Q: What does MACE-MPA-0 (machine-learned potential) give for Tl4In4I3ClBr4 [I4mm]?
A: The mean atomic volume is 37 Å3/atom.